Computed values

Crystal	Symmetry	Case	expt.	Method	Result
Ba1 Cl1 F1	P4/nmm, #129	(100) plane strained biaxially by -1.5%	-	AM05	hole mass (harmonic mean over directions) 1.443 m_e; energy relative to the unstrained cell 2.667 meV/atom; mean in-plane stress, positive in tension -1.250 GPa
Al1 In2 P2 Sb1	Imm2, #44	-	-	r2SCAN	mean electron effective mass 0.10 m_e
Co3Au5	P4mm	-	-	PBE	density 15.61 g/cm³; mean distance to the nearest neighbour 2.653 Å; lattice constant a 2.841 Å; lattice constant c 15.31 Å; mean distance from the Co site to its first shell of neighbours 2.713 Å
PCl3	P63	-	-	r2SCAN+D3(BJ)	density 1.971 g/cm³; mean distance to the nearest neighbour 2.056 Å; lattice constant a 6.521 Å; mean distance from the Cl site to its first shell of neighbours 2.056 Å
ZnSnF6	Pm	+2% biaxial strain in the (100) plane	-	revPBE+D3	calculated band gap 1.5 eV
Ni2AuIn3	Cmmm	+1% uniaxial strain along [010]	-	PET-OMat-S (machine-learned potential)	volume 19 Å³/atom
Al2 Pt1 Ti1	Fm-3m, #225	-	-	PET-OMat-S (machine-learned potential)	longitudinal speed of sound in a polycrystal 4.854 km/s; transverse speed of sound in a polycrystal 2.238 km/s; elastic Debye temperature 303.1 K
α-CoSO4	-	at 1.5 GPa	CoSO4 (α, Cmcm) at ambient pressure: ordered moment 3.3 μB (for Co, 4.2 K)	r2SCAN	largest spin moment on one atom 2.571 μB
cubic Laves phase HfZn2	-	-	-	PET-OMat-S (machine-learned potential)	shear modulus (Hill average) 65.03 GPa; Young's modulus (Hill average) 163.1 GPa; elastic constant C11 190.2 GPa; elastic constant C12 70.31 GPa; elastic constant C44 68.65 GPa; Poisson's ratio (Hill average) 0.254
Ca2 O6 Ti1 Zr1	Pmm2, #25	cell parameters taken from Pb2ZrTiO6	-	r2SCAN	calculated smallest direct gap 3.298 eV
Cd1 Co1 F4	Cmmm, #65	FM state	-	PBEsol	volume 13 Å³/atom
Cd1 Mg1 S2	R-3m, #166	(0001) plane strained biaxially by -0.75%	-	PET-OMat-S (machine-learned potential)	volume 19 Å³/atom